At the SevenNet-l3i5 (machine-learned potential) level, the (0001) surface of InAu3O2 (R-3m) (6.8 Å film) shows a surface energy σ of 0.11 J m⁻².

At the PET-MAD-S 1.6 (machine-learned potential) level, the (101) surface of PtPb4 (P4/nbm) (6.7 Å film) shows a surface energy σ of 0.41 J m⁻².